{"compound": "Mg3Y3AuSi2", "space_group": "P-62m", "method": "OFR2", "remark": "doubtful: it includes the strain energy of another functional's geometry", "formation energy from the elements [eV per atom]": -0.72}
{"compound": "isokite (CaMgPO4F)", "method": "TM", "formation energy from the elements [eV per atom]": -3.08}
{"compound": "ZrMo3S5Te3", "space_group": "P3m1", "method": "HSE06+D3(BJ)", "formation energy from the elements [eV per atom]": -0.85}
{"compound": "TiFe4Pd", "space_group": "F-43m", "method": "r2SCAN meta-GGA", "remark": "doubtful", "formation energy from the elements [eV per atom]": -0.13}
{"compound": "CaPdCuP2", "space_group": "I-4m2", "method": "HSE06 hybrid DFT", "formation energy from the elements [eV per atom]": -0.83}
{"compound": "CaSnSeTe", "space_group": "Pmm2", "method": "DFT (PBEsol)", "formation energy from the elements [eV per atom]": -1.06}
{"compound": "CdP2O6", "space_group": "P-31m", "method": "SCAN+rVV10", "formation energy from the elements [eV per atom]": -2.13}
{"compound": "In3GaAs3Sb", "space_group": "Pmm2", "method": "HSE06 hybrid DFT", "formation energy from the elements [eV per atom]": -0.31}